Calculations on neutral antisite Al on the Zn sublattice in Al1 Ba1 Zn2 (space group R-3m) (32-atom cell) with HSE06 yield a DOS within ~0.4 eV of EF of 0.524 states/eV per atom.

Calculations on Ga replacing Mn in Ag2 I4 Mn1 (space group P-42m) (1 in 4) with HSE06+D3(BJ) yield a computed largest gap near EF of 1.443 eV, a computed gap between the highest occupied and lowest unoccupied levels of 0.895 eV, a net spin magnetic moment per cell of 16 μB and a maximum site-projected spin moment of 4.490 μB.

With HSEsol, we obtain for ordered Ba0.5Sr0.5Se0.25Te0.75 (space group Cmmm) (remark: doubtful: it includes the strain energy of another functional's geometry) a formation energy referenced to the Cmmm phases of Ba4SeTe3 and Sr4SeTe3 of 14.82 meV per atom.

With r2SCAN, we obtain for a neutral La vacancy in Ba1 La2 Mg3 (space group P4/mmm) (24-atom cell) a DOS within ~0.4 eV of EF of 1.018 states/eV per atom.

With PBEsol, we obtain for a neutral Li-on-La antisite in LiLa2ReO6 (space group P21/c) (40-atom cell) a DOS within ~0.4 eV of EF of 0.408 states/eV per atom, a DOS spin polarization near EF of 65.27 %, a net spin magnetic moment per cell of 5.999 μB and a maximum site-projected spin moment of 0.793 μB.

Calculations on a neutral Ga vacancy in Ga1 La1 Se2 (space group C2) (32-atom cell, from the pure elements) with LDA (remark: doubtful: it includes the strain energy of another functional's geometry) yield an E_form of 0.90 eV.

Calculations on the (100) face of Ag2 Ba1 S2 Se2 Sn1 (space group C2) (4.1 Å film) with vdW-DF-C09 (remark: doubtful: it includes the strain energy of another functional's geometry) yield a surface energy of 0.50 J/m2.

Calculations on a neutral Ba vacancy in Ba1 Ga4 Zn3 (space group P4/mmm) (32-atom cell, from the pure elements) with r²SCAN+SOC (remark: doubtful: it includes the strain energy of another functional's geometry) yield an E_form of 3.46 eV.

Calculations on Bi replacing Pb (next to 6 Te) in ordered PbS0.2Te0.8 (space group C2/m) (1 in 15) with HSE06 yield a computed gap between the highest occupied and lowest unoccupied levels of 0.000 eV.

With PBEsol, we obtain for a neutral H vacancy (site 2 of 2) in rubidium silanide (space group P2_1/m) (30-atom cell, from the pure elements) an E_form of 1.04 eV.

Calculations on In replacing Al in L21 TiCo2Al (1 in 8) with r2SCAN yield a DOS within ~0.4 eV of EF of 0.368 states/eV per atom, a DOS spin polarization near EF of 73.46 %, a net spin magnetic moment per cell of 8.001 μB and a maximum site-projected spin moment of 0.920 μB.

With LDA, we obtain for I replacing Se in B3 beryllium selenide (1 in 27) (remark: doubtful: it includes the strain energy of another functional's geometry) a ΔE_sub of 2.34 eV.

Calculations on Bi replacing Se in lead diselenide (space group I4/mcm) (1 in 16) with OFR2 (remark: doubtful: it includes the strain energy of another functional's geometry) yield a ΔE_sub of 1.05 eV.

Calculations on NiGaAlO4 (space group Imma) with GW (G0W0 from r²SCAN) (remark: not the ground state) yield a computed largest gap near EF of 3.812 eV and a computed gap between the highest occupied and lowest unoccupied levels of 3.812 eV.

Calculations on Ag8PdZnAl2 (space group Cm) (close pair) with SCAN+rVV10 (remark: doubtful: it includes the strain energy of another functional's geometry) yield a defect–defect interaction energy (negative if attractive) of -0.035 eV.

With PET-MAD-S 1.6 (machine-learned potential), we obtain for Au4 Pd3 (space group Immm) a bulk elastic modulus of 134 GPa.